First-principles data

| crystal | space group | theory | enthalpy of formation [eV/atom] |
|---|---|---|---|
| Zr2Nb3C4O | R-3m | DFT-PBEsol | -1.12 |
| ZnGa4Se5 | P-3m1 | DFT (r2SCAN) | -0.68 |
| Lu3AlO6 | Ia-3 | DFT (r2SCAN) | -3.60 |
| LiMg3HgAuAl2O8 | P2/m | r2SCAN+rVV10 | -2.50 |
| CdSnN2 (cadmium tin nitride) | R-3m | r2SCAN+rVV10 | 0.14 |
| AsCl2F | Pnma | HSE06+D3 | -1.26 |
| Hg3V2O6 | P2_1/c | DFT (r2SCAN) | -1.71 |
| Heusler Ru2TiAl | Fm-3m | DFT (r2SCAN) | -0.83 |
| CuTeSe | P3m1 | vdW-DF3-opt2 | -0.05 |
| Ti3Ta6O14 | P-1 | r2SCAN+U | -2.79 |
| HfTi2Mo | F-43m | DFT-PBEsol | 0.05 |
| LiAgPb | P6_3/mmc | DFT (r2SCAN) | -0.15 |